Calculated properties

Compound & Space group & Case & measured & Theory & Remark & Result \\
\hline
sinoite (disilicon dinitride oxide) & - & (010) face, slab thickness = 11.1 Å & - & DFT (PBE) & - & mean distance to the nearest neighbour 1.669 Å; distance between the film's outermost nuclei 9.799 Å; shortest distance between two atoms 1.619 Å \\
BiSbTe3 & R3m, no. 160 & two-dimensional (2D) nanosheet, layer count 1 & - & PBE+D3(BJ) & - & cleavage energy 0.5 J/m² \\
hcp magnesium (10-10) surface & - & slab thickness = 11.0 Å & Mg (hcp, P63/mmc): work function = 3.66 eV & PBE+D3(BJ) & - & work function 3.7 eV \\
FeB-type TiSi & Pnma & (100) surface, 13.1 Å film & - & DFT (PBE) & - & surface energy 2.3 J/m² \\
Ga3Al3P2As4 & P3m1 & neutral Ga vacancy (site 2 of 3), 36-atom cell & - & DFT (PBEsol) & - & mean outward shift of the defect site's first shell of neighbours -0.310 Å; largest shift of a host atom 0.316 Å \\
ordered SnS0.5Se0.5 (11-20) surface & R-3m, no. 166 & slab thickness = 8.3 Å & - & DFT (r2SCAN) & - & electron affinity 3.7 eV \\
scandium indium nitride Sc5InN6 & C2/m, no. 12 & (100) face, slab thickness = 9.6 Å & - & TPSS & doubtful: it includes the strain energy of another functional's geometry & surface energy 2.8 J/m² \\
HfSSe & P21/m & sheet, 1 layer & - & PBE+D3(BJ) & - & mean electron mass 0.37 electron masses \\
potassium silver bismuth antimonide K2AgBiSb2 & P-4m2, no. 115 & Hf_Bi, substituted fraction x = 1/4 & - & DFT (PBE) & - & density of states within about 0.4 eV of the Fermi level 0.130 states/eV per atom \\
cobalt nickel silicide CoNiSi4 & P4/mmm, no. 123 & - & - & DFT (PBEsol) & - & energy of formation -0.6 eV per atom \\
ordered W0.5Mo0.5Se1.5Te0.5 & P3m1, no. 156 & neutral Va_W (next to 6 Se), 36-atom cell, μi = μi(pure element) & - & PET-OMat-S+D3(BJ) (machine-learned potential) & - & defect formation energy 4.2 eV \\
ordered Hf1.5Zr1.5AlN & Amm2, no. 38 & neutral Al_Hf (14-fold site), calculated in a cell of 30 atoms & - & DFT (PBE) & - & density of states within about 0.4 eV of the Fermi level 0.539 states/eV per atom \\
Fe2Ni3 intermetallic & C2/m, no. 12 & - & - & EAM (force field) & without LO-TO splitting & top optical phonon 420 cm⁻¹ \\
O7ScSi2Y & C2, no. 5 & Fe_Si, substituted fraction x = 1/6 & - & r2SCAN+rVV10 & - & calculated widest gap near the Fermi level 1.565 eV; calculated gap between filled and empty levels 1.056 eV \\
Ge3Si & R3m & As substituting for Ge (next to 4 Ge), 1 in 21 & - & SevenNet-l3i5 (machine-learned potential) & - & substitution energy 0.2 eV \\
strontium cadmium tin hydride SrCdSnH2 & P3m1, no. 156 & (11-20) face, slab thickness = 14.2 Å & - & DFT (PBEsol) & - & surface energy 0.6 J/m² \\
SnC2Si2 & Cm & - & - & MACE-MPA-0 (machine-learned potential) & - & volume 14 Å³ per atom \\
ordered Rb0.5K0.5Ba3 & P-6m2, no. 187 & neutral Rb_Ba (site 1 of 2), 24-atom cell, μi = μi(pure element) & - & r2SCAN+SOC & doubtful: it includes the strain energy of another functional's geometry & defect formation energy 0.2 eV \\
Ru5Si3 & Pbam & (100) surface, 5.2 Å film & - & BLYP & - & calculated band gap 0.0 eV \\
tin copper oxide SnCuO2 & P4mm, no. 99 & two-dimensional (2D) nanosheet, layer count 1 & - & vdW-DF-cx & - & energy of formation -0.8 eV per atom \\
GeN4Si2 (010) surface & P21/m, no. 11 & slab thickness = 5.9 Å & - & DFT (PBEsol) & - & mean distance to the nearest neighbour 1.692 Å; distance between the film's outermost nuclei 4.954 Å; shortest distance between two atoms 1.613 Å \\
Cd2SeTe & P3m1 & (11-20) surface, 4.4 Å film & - & HSE06@PBE & - & electron affinity 3.3 eV \\
MgCu2 & Fd-3m & - & - & DFT (r2SCAN) & - & density of states within about 0.4 eV of the Fermi level 0.362 states/eV per atom \\
magnesium telluride & - & (10-10)-cut slab, with a thickness of about 12 Å & - & LAK & - & calculated band gap 3.1 eV \\